Computed values

Calculations on Hf on Ge's site next to Si on Ge's site in α-quartz GeO2 [P3121] (charge 0, C1 symmetry, local vibrational mode: the 6th highest of 9, in a phonon gap) with r2SCAN (remark: its lab check passed, but had no case like this) yield a Δω<sub>harm</sub> (²⁸Si→³⁰Si at defect Si) of -7.4 cm^-1. Calculations on one Re atom on suspended single-layer 1H-MoSe<sub>2</sub> with two vertically aligned Se vacancies, one per face with r2SCAN+rVV10 (remark: not checked against measurements; leaving the opening costs more) yield a through-plane migration barrier across the sheet from the landing site of 1.25 eV and a through-plane migration barrier across the sheet from the deepest site of 1.35 eV. With PBEsol at r2SCAN's lattice, we obtain for Ge on Y's site next to Si on Y's site in cubic Y2O3 [Ia-3] (charge +2, C1 symmetry, local vibrational mode: the 2nd highest of 4 found about its light atoms) (remark: its lab check passed, but had no case like this) a harmonic wavenumber of 748 cm^-1. Calculations on an O atom (bonded to 3 Ga; 3.24 Å from the defect) at an O vacancy (charge +2; the missing O was bonded to 3 Ga; nearest metals Ga at 2.4 Å, Ga at 2.5 Å, Ga at 2.7 Å, Ga at 3.1 Å and Ga at 3.7 Å) in a-Ga<sub>2</sub>O<sub>3</sub> with r2SCAN (remark: such values missed their lab check; a learned potential made the glass; includes a lasting rearrangement of the glass) yield a C_Q(¹⁷O) of 6.01 MHz and a η<sub>Q</sub> of 0.49. Calculations on a 3-atom Zn cluster on bare ZrN(100) (lowest flat-lying form) with r2SCAN+rVV10 yield a shortest intracluster Zn–Zn distance of 2.45 Å, a d<sub>min</sub>(N_surf) of 2.17 Å, a total Bader charge of the cluster of -0.83 e, a cluster-projected net spin moment, Hirshfeld scheme of 0.0 μB and a cluster/support interaction energy with the isolated cluster kept at its adsorbed geometry (positive for attraction) of 3.21 eV. With ωB97X-D3(BJ), we obtain for gaseous NbF3I2 a permanent dipole moment of 1.31 D. With RPBE//rev-vdW-DF2, we obtain for Al(CH<sub>3</sub>)<sub>3</sub>Cl* + CoCl* → Al(CH<sub>3</sub>)<sub>2</sub>Cl* + Co(CH<sub>3</sub>)Cl* on Co(0001) (remark: a bond is so stretched that an adsorbate may be little more than its pieces; the barrier may be far too high, as the path may not begin at the reactant's lowest pose; only an estimate, as no saddle converged; a reactant or product has no intact minimum) an activation barrier with respect to the separately adsorbed reactants of 0.85 eV. Calculations on Be/Ge co-substituted wurtzite GaN with cation-site fractions of 25% Be and 25% Ge (stress-free, one quasi-random Ga24Be12Ge12N48 cell, single domain) with HSE06 (remark: the same calculation in r2SCAN+rVV10 missed its lab check) yield a d33 of 1.6 pm/V, a d31 of -0.8 pm/V, a d15 of -1.4 pm/V and a d33,f piezo coefficient of a clamped thin film (c-axis direction) of 1.27 pm/V.